Computed values

a shorted capacitor of tetragonal (P4mm) KNbO3 (001) between Ag(001) electrodes, 16 cation planes thick, ending in NbO2 below and KO above, fcc Ag strained to fit the film, abrupt single-domain model; r²SCAN+rVV10 (remark: not checked against measurements); minimum in-plane principal strain applied to the electrode to match the film (positive for tension): -2.8 %; maximum principal strain of the electrode matched to the film (tensile positive): -2.8 %
[VO₂F₃]²⁻ dianion in the aqueous phase, trigonal-bipyramidal geometry, singlet state; ωB97M-V/SMD//B3LYP-D4 with 12 explicit outer waters; total charge on the outer waters from IAO population analysis: -0.44 e
decomposition of adsorbed Si(CH₃)(CHCH₂) to adsorbed SiCHCH₂ and adsorbed CH₃ on Al-terminated θ-CuAl₂(001); RPBE//rev-vdW-DF2; forward activation barrier from the adsorbed reactant: 1.38 eV
gaseous MoMeCl4⁻, triplet, anion of: tetrachloro(methyl)molybdenum; r²SCAN-D4//ωB97X-D3(BJ) (remark: the singlet is spin-contaminated, so the true gap is probably about twice this); singlet energy relative to the triplet (without ZPE): 0.39 eV
Os–Au pair (neutral atoms, isolated), head-on impact, CM-frame energies, lowest electronic state obtained; scalar-relativistic Hartree-Fock (remark: not checked against measurements); minimum approach distance at an energy of 300 eV: 1.017 Å; minimum approach distance at an energy of 1000 eV: 0.780 Å; minimum approach distance at an energy of 3000 eV: 0.590 Å
fluorinated silicate glass (SiOF) containing 7 at.% F (Si₃₆F₈O₆₈ cell), one HF molecule; r²SCAN on r²SCAN+rVV10 geometries (remark: not checked against measurements; the glass is a bond-switching model; in some cells the gas only turns or shifts at the saddle); median permeation barrier over 5 cells (highest point on the lowest-barrier path through the glass, relative to the free gas): 0.01 eV; median diffusion barrier over 5 cells (highest point on the lowest-barrier path through the glass, relative to the lowest-energy site): 0.35 eV
diamond cubic silicon (space group Fd3̄m, #227), (C_Si + Cuᵢ) complex, net spin moment: 1 μB for charge 0, 0 μB for charge -1, metastable defect configuration for charge 0; HISS (remark: one charge is never the lowest (negative U); the pair isn't bound at some charges); ΔQ (0/-1): 8.37 amu^½ Å; largest atomic displacement between the 0 and -1 charge states: 0.92 Å
the second transition state in the aqueous cleavage of the Si-Ge bond of Si(GeH3)(OH)2-GeH3 (a cluster model of SiGe) by H3PO4, 3 further explicit waters, etchant at 1 mol/L, associative path; at this point: Si-Ge breaks; B3LYP-D4/C-PCM; silicon–germanium separation along the bond to the leaving group: 3.226 Å; imaginary-mode frequency νi (magnitude): 53 1/cm